DFT results

We ran r2SCAN+rVV10 shifted to the HSE06 gap on Rb₂PbCeSe₄ (P2/m, #10) and found that its calculated absorption edge offset above Eg is 0.36 eV, its threshold energy for direct absorption of 10 per micrometer is 2.07 eV, its direct absorption coefficient at 589 nm is 11 per μm and its limiting efficiency of a 0.5-micrometre-thick solar cell based on the direct absorption spectrum is 24.4 %.
We ran r2SCAN shifted to the HSE06 gap on Tl₂P₂S₆ (Immm, #71) and found that its calculated absorption edge offset above Eg is 0.25 eV, its threshold energy for direct absorption of 10 per micrometer is 3.56 eV, its direct absorption coefficient at 589 nm is 0.00 per μm and its limiting efficiency of a 0.5-micrometre-thick solar cell based on the direct absorption spectrum is 5.7 %.
We ran r2SCAN shifted to the HSE06 gap on Nb₂OsPtSn₂ (I-42d, #122) and found that its calculated absorption edge offset above Eg is 0.67 eV, its threshold energy for direct absorption of 10 per micrometer is 1.84 eV, its direct absorption coefficient at 589 nm is 30 per μm and its limiting efficiency of a 0.5-micrometre-thick solar cell based on the direct absorption spectrum is 16.1 %.
When La₄N₂Te₂Se (C2/m, #12) is calculated with r2SCAN+rVV10 shifted to the HSE06 gap, the calculated absorption edge offset above Eg is 0.29 eV, the threshold energy for direct absorption of 10 per micrometer is 2.96 eV, the direct absorption coefficient at 589 nm is 5.3 per μm and the limiting efficiency of a 0.5-micrometre-thick solar cell based on the direct absorption spectrum is 24.1 %.
We ran r2SCAN shifted to the HSE06 gap on Ag₃AsSe₃ (C2/c, #15) and found that its calculated absorption edge offset above Eg is 0.11 eV, its threshold energy for direct absorption of 10 per micrometer is 2.45 eV, its direct absorption coefficient at 589 nm is 0.45 per μm and its limiting efficiency of a 0.5-micrometre-thick solar cell based on the direct absorption spectrum is 18.9 %.
When Cu₂NiPS₄ (I-4, #82) is calculated with r2SCAN shifted to the HSE06 gap, the calculated absorption edge offset above Eg is 0.31 eV, the threshold energy for direct absorption of 10 per micrometer is 1.88 eV, the direct absorption coefficient at 589 nm is 15 per μm and the limiting efficiency of a 0.5-micrometre-thick solar cell based on the direct absorption spectrum is 21.9 %.
When Li₃Tl₃PdO₈ (R-3m, #166) is calculated with r2SCAN shifted to the HSE06 gap, the calculated absorption edge offset above Eg is 0.86 eV, the threshold energy for direct absorption of 10 per micrometer is 3.74 eV, the direct absorption coefficient at 589 nm is 0.00 per μm and the limiting efficiency of a 0.5-micrometre-thick solar cell based on the direct absorption spectrum is 6.3 %.
We ran r2SCAN shifted to the HSE06 gap on KCr₃S₃ (P6₃/m, #176) and found that its calculated absorption edge offset above Eg is 0.01 eV, its threshold energy for direct absorption of 10 per micrometer is 2.13 eV and its limiting efficiency of a 0.5-micrometre-thick solar cell based on the direct absorption spectrum is 25.3 %.
We ran r2SCAN shifted to the HSE06 gap on MgHgS₂ (Cm, #8) and found that its calculated absorption edge offset above Eg is 0.08 eV, its threshold energy for direct absorption of 10 per micrometer is 2.97 eV, its direct absorption coefficient at 589 nm is 0.93 per μm and its limiting efficiency of a 0.5-micrometre-thick solar cell based on the direct absorption spectrum is 19.7 %.
We ran r2SCAN+rVV10 shifted to the HSE06 gap on Ca₄SiI₄ (C2/m, #12) and found that its calculated absorption edge offset above Eg is 0.13 eV, its threshold energy for direct absorption of 10 per micrometer is 2.14 eV, its direct absorption coefficient at 589 nm is 8.7 per μm and its limiting efficiency of a 0.5-micrometre-thick solar cell based on the direct absorption spectrum is 27.6 %.
We ran r2SCAN shifted to the HSE06 gap on La₂BiH₂I (P-3m1, #164) and found that its calculated absorption edge offset above Eg is 0.04 eV, its threshold energy for direct absorption of 10 per micrometer is 1.91 eV, its direct absorption coefficient at 589 nm is 21 per μm and its limiting efficiency of a 0.5-micrometre-thick solar cell based on the direct absorption spectrum is 28.9 %.
We ran r2SCAN+rVV10 shifted to the HSE06 gap on CsNaPaS₃ (P2₁/m, #11) and found that its calculated absorption edge offset above Eg is 0.08 eV, its threshold energy for direct absorption of 10 per micrometer is 2.26 eV, its direct absorption coefficient at 589 nm is 0.00 per μm and its limiting efficiency of a 0.5-micrometre-thick solar cell based on the direct absorption spectrum is 15.7 %.
When NaBa₂YTe₄ (P2/m, #10) is calculated with r2SCAN+rVV10 shifted to the HSE06 gap, the calculated absorption edge offset above Eg is 0.91 eV, the threshold energy for direct absorption of 10 per micrometer is 2.61 eV, the direct absorption coefficient at 589 nm is 0.18 per μm and the limiting efficiency of a 0.5-micrometre-thick solar cell based on the direct absorption spectrum is 10.7 %.
We ran r2SCAN shifted to the HSE06 gap with spin–orbit coupling on Pb₃SI₃Br (P2₁/m, #11) and found that its calculated absorption edge offset above Eg is 0.21 eV, its threshold energy for direct absorption of 10 per micrometer is 2.82 eV, its direct absorption coefficient at 589 nm is 0.00 per μm and its limiting efficiency of a 0.5-micrometre-thick solar cell based on the direct absorption spectrum is 14.3 %.
When Ga2GeSe6 (C2/c) is calculated with r2SCAN+rVV10 shifted to the HSE06 gap, the calculated absorption edge offset above Eg is 0.09 eV, the threshold energy for direct absorption of 10 per micrometer is 2.82 eV, the direct absorption coefficient at 589 nm is 0.00 per μm and the limiting efficiency of a 0.5-micrometre-thick solar cell based on the direct absorption spectrum is 13.3 %.
We ran r2SCAN shifted to the HSE06 gap on La₃FeSiS₇ (P6₃, #173) and found that its calculated absorption edge offset above Eg is 0.62 eV, its threshold energy for direct absorption of 10 per micrometer is 2.28 eV, its direct absorption coefficient at 589 nm is 2.2 per μm and its limiting efficiency of a 0.5-micrometre-thick solar cell based on the direct absorption spectrum is 18.9 %.
We ran r2SCAN+rVV10 shifted to the HSE06 gap on WMo₃S₈ (P-6m2, #187) and found that its calculated absorption edge offset above Eg is 0.68 eV, its threshold energy for direct absorption of 10 per micrometer is 2.22 eV, its direct absorption coefficient at 589 nm is 2.7 per μm and its limiting efficiency of a 0.5-micrometre-thick solar cell based on the direct absorption spectrum is 13.7 %.
We ran r2SCAN shifted to the HSE06 gap on CaTm₂S₄ (Pnma, #62) (remark: 4f levels left out) and found that its calculated absorption edge offset above Eg is 0.83 eV, its threshold energy for direct absorption of 10 per micrometer is 3.96 eV, its direct absorption coefficient at 589 nm is 0.00 per μm and its limiting efficiency of a 0.5-micrometre-thick solar cell based on the direct absorption spectrum is 2.9 %.
We ran r2SCAN+U shifted to the HSE06 gap on CrTa₂O₆ (P-1, #2) and found that its calculated absorption edge offset above Eg is 0.11 eV, its threshold energy for direct absorption of 10 per micrometer is 1.44 eV, its direct absorption coefficient at 589 nm is 17 per μm and its limiting efficiency of a 0.5-micrometre-thick solar cell based on the direct absorption spectrum is 30.1 %.
We ran r2SCAN+U shifted to the HSE06 gap on Zn2Co3O8 (P-1) and found that its calculated absorption edge offset above Eg is 0.02 eV, its threshold energy for direct absorption of 10 per micrometer is 2.45 eV, its direct absorption coefficient at 589 nm is 0.00 per μm and its limiting efficiency of a 0.5-micrometre-thick solar cell based on the direct absorption spectrum is 18.7 %.
We ran r2SCAN+U shifted to the HSE06 gap on VOF (Ama2, #40) and found that its calculated absorption edge offset above Eg is 0.00 eV, its threshold energy for direct absorption of 10 per micrometer is 2.41 eV, its direct absorption coefficient at 589 nm is 0.00 per μm and its limiting efficiency of a 0.5-micrometre-thick solar cell based on the direct absorption spectrum is 19.5 %.
When NiRhF6 (P312) is calculated with r2SCAN+U shifted to the HSE06 gap, the calculated absorption edge offset above Eg is 0.10 eV, the threshold energy for direct absorption of 10 per micrometer is 3.37 eV, the direct absorption coefficient at 589 nm is 2.2 per μm and the limiting efficiency of a 0.5-micrometre-thick solar cell based on the direct absorption spectrum is 13.7 %.
When Ag2MgSiTe4 (I-42m) is calculated with r2SCAN+rVV10 shifted to the HSE06 gap, the calculated absorption edge offset above Eg is 0.08 eV, the threshold energy for direct absorption of 10 per micrometer is 2.26 eV, the direct absorption coefficient at 589 nm is 9.5 per μm and the limiting efficiency of a 0.5-micrometre-thick solar cell based on the direct absorption spectrum is 29.4 %.
We ran r2SCAN+rVV10 shifted to the HSE06 gap on AgAsSe₂ (P3m1, #156) and found that its calculated absorption edge offset above Eg is 0.02 eV, its threshold energy for direct absorption of 10 per micrometer is 1.10 eV, its direct absorption coefficient at 589 nm is 41 per μm and its limiting efficiency of a 0.5-micrometre-thick solar cell based on the direct absorption spectrum is 19.9 %.